Computed values

Crystal  Space group  Theory  Formation energy [eV/atom]
MnZnCa2O5  Ima2  SCAN  -2.54